1. bilayer of GaSe-type Ga2SSe (Se-Ga-Ga-S from the bottom) on GaS in AbbA BccB stacking, stacking notation starts at the bottom, capitals mark anions, common in-plane lattice imposed on the layers: r²SCAN+rVV10 (remark: not checked against measurements) valence band maximum relative to the vacuum above (at 0.17 of the way from Γ to K) -6.230 eV, share of the valence band maximum on layer 1 from the bottom 37 %, share of the valence band maximum on layer 2 from the bottom 63 %, conduction band minimum relative to the vacuum above (at M) -4.009 eV, share of the conduction band minimum on layer 1 from the bottom 92 %, share of the conduction band minimum on layer 2 from the bottom 8 %
2. 2H-MoTe2 (P63/mmc) with Ge on 2.08% of the Te sites (5.4×10²⁰ cm⁻³), bulk layered crystal, periodic array of neutral dopants, at the undoped r2SCAN+rVV10 lattice, no spin-orbit coupling: r²SCAN on r²SCAN+rVV10 geometries (remark: not checked against measurements; one dopant per cell can't show mixed charge states) number of free carriers per dopant in the host's bands 0.00
3. clean Mo(110) + 4.8 N/nm², recoil ejection of MoN from the surface, collective kick of the MoN unit (shared ligands in) along the surface normal, outward, 10 Mo–Mo, 1 Mo–N and 2 N–Mo bonds to the surface, Mo at −0.94 Å relative to the highest atom, 0.84 nm² cell, 0 K, one 10.92 eV trajectory, departing species = kicked atoms with ligands that went along, minus any shed: r²SCAN molecular dynamics rise of the departing fragment (at 13.41 fs) 0.57 Å, rise of the departing fragment (at 26.62 fs) 1.05 Å, rise of the departing fragment (at 43.37 fs) 1.57 Å, rise of the departing fragment (at 59.32 fs) 2.01 Å, rise of the departing fragment (at 78.97 fs) 2.56 Å, rise of the departing fragment (at 104.23 fs) 3.04 Å
4. BAs (F-43m) with Mg on 6.25% of the B sites (2.3×10²¹ cm⁻³), periodic array of neutral dopants, at the undoped r2SCAN lattice, no spin-orbit coupling: HSE06 on r²SCAN geometries (remark: this method missed its lab check; the mass is rough, as the band is strongly mixed) optical effective mass of the holes 0.422 m_e, unscreened plasma energy 2.73 eV
5. amorphous indium gallium zinc oxide with an atomic ratio of In:Ga:Zn = 3:1:1, Ga atom (neighbours O at 1.83, 1.88, 2.08 and 2.25 Å; H at 1.66 Å; nearest metal In at 3.09 Å; 1.66 Å from the defect) at an O vacancy holding one H (charge +1; as H on metal; the missing O was bonded to 2 In and 1 Ga; nearest metals Ga at 1.8 Å, In at 2.1 Å, In at 2.6 Å, In at 3.2 Å and In at 3.7 Å): HSE06 ΔSCF on r²SCAN geometries (remark: not checked against measurements; a learned potential made the glass; without the cell's charged background, about 0.2 eV higher per unit of positive charge) core-level Ga 2p binding-energy shift (relative to its element's mean in the defect-free film) 0.65 eV
6. gaseous MoCp(allyl), name: (allyl)(cyclopentadienyl)molybdenum: binary-encounter-Bethe (BEB) theory on Hartree-Fock orbitals with an ωB97M-V threshold (remark: not checked against measurements; a ground state's spin is unsure) total electron-impact ionization cross section at 8 eV 0.392 Å², total electron-impact ionization cross section at 10 eV 1.30 Å²
7. zircon-type HfO4Si, Y_Hf–Ti_Hf center, charge 0, spin 1/2, about C1 symmetry, nucleus: O with 1 Si at 1.67 Å, 1 Ti at 2.18 Å and 1 Y at 2.33 Å, with the most spin: r²SCAN on HSE06 geometries (remark: in a test radical the isotropic part was over 25% off the all-electron value) isotropic ¹⁷O hyperfine coupling a -86.5 MHz, axial ¹⁷O hyperfine coupling b (A∥ = a + 2b) -75.6 MHz
8. short-circuited capacitor of wurtzite Al0.67Sc0.33N (0001) between a Pt(111) bottom electrode and a Pd(111) top electrode, 8 cation planes thick, ordered alloy with zigzag chains of the rarer cation, fcc Pt and fcc Pd strained to fit the film, abrupt single-domain model, polarized away from the top interface, at the interface that the polarization points away from: r²SCAN+rVV10 (remark: not checked against measurements) distance from the film's outermost cations to the electrode's first plane 2.54 Å, buckling of the electrode's first plane 0.37 Å, Bader charge of the nearer half of the electrode 0.88 e/nm², mean Bader charge of the film's outermost N -1.85 e, greatest height of the film's N beyond its outermost cations 0.52 Å
9. AsGa, point defect O_i, tetrahedral T_d center with net charge -2: HSE06 at r²SCAN's lattice mean distance from O to 4 Ga neighbours (for the defect's O, 64-site cell, one k-point) 2.064 Å
10. θ-Al2O3 (C2/m), point defect Si_Al, Al sublattice position coordinated by 4 O atoms, mean separation 1.77 Å, total spin magnetization 0 μB (charge state +1), 1 μB (charge state 0): r²SCAN + one-dimensional multiphonon theory with HSE06 coupling (remark: one charge is never the lowest (negative U); such values missed their lab check badly, and real capture can be far faster) direct multiphonon capture cross-section at 300 K (hole capture at charge 0) 2.3e-23 cm²
11. In:CdS in the wurtzite (P6₃mc) structure at [In] = 2.8×10²⁰ cm⁻³, i.e. 1.39% of the Cd sites, ordered doping with neutral centers, lattice parameters constrained to undoped r2SCAN+rVV10 values, excluding spin-orbit coupling: r2SCAN meta-GGA (remark: not checked against measurements) shift of the valence band edge on doping (aligned at the host's cores) -0.021 eV, spectral weight kept by the valence band edge 99 %, share of the valence band edge on In 0.0 %, shift of the conduction band edge on doping (aligned at the host's cores) -0.058 eV, spectral weight kept by the conduction band edge 98 %, share of the conduction band edge on In 3.2 %
12. bare W(110), Cl atom (bonded to Si, and to W of the surface; one of 2 alike) of intact adsorbed Si(nPr)Cl3, coverage 0.88 per nm²: r²SCAN ΔSCF on r²SCAN+rVV10 geometries (remark: not checked against measurements; at best metastable, as a reacted form is lower) core-level Cl 2p3/2 binding-energy shift (relative to Cl bonded to Si in gaseous Si(nPr)Cl3, after adding the adsorbate-free surface's work function) -0.72 eV, initial-state part of the Cl 2p3/2 shift (relative to Cl bonded to Si in gaseous Si(nPr)Cl3, after adding the adsorbate-free surface's work function) 1.80 eV, final-state (screening) part of the Cl 2p3/2 shift (relative to Cl bonded to Si in gaseous Si(nPr)Cl3, after adding the adsorbate-free surface's work function) -2.52 eV